Computed values

perovskite LaScO3, (001) film at -2% biaxial strain, space group P21/m, pseudocubic axes a ≤ b; PBEsol (remark: the same calculation in PBEsol on the r2SCAN+rVV10 structure missed its lab check); ε∞ along a 5.15; ion-clamped dielectric constant along b 5.00; high-frequency dielectric constant along c 5.15
rutile-structured TiO2 with Ti-site co-substitution of 4 Ga and 4 Sb per 8-f.u. supercell, lowest arrangement found, stress-free, space group P-421m, the ideal rutile cell's axes a ≤ b; PBEsol on r2SCAN+rVV10 geometries (remark: this method missed its lab check); ε∞ along a 4.47; ion-clamped dielectric constant along b 4.47; high-frequency dielectric constant along c 4.78
TiO2/SiO2 superlattice (anatase structure, (001) orientation), 3 and 1 cation planes in turn, stress-free, space group C2, the ideal anatase cell's axes a ≤ b; PBEsol (remark: the same calculation in PBEsol on the r2SCAN+rVV10 structure missed its lab check); ε∞ along a 5.79; ion-clamped dielectric constant along b 5.79; high-frequency dielectric constant along c 5.61
perovskite phase of CdHfO3, stress-free, space group R3c, pseudocubic axes a ≤ b ≤ c; LDA (remark: the same calculation in PBEsol on the r2SCAN+rVV10 structure missed its lab check); ε∞ along a 5.00; ion-clamped dielectric constant along b 5.00; high-frequency dielectric constant along c 5.00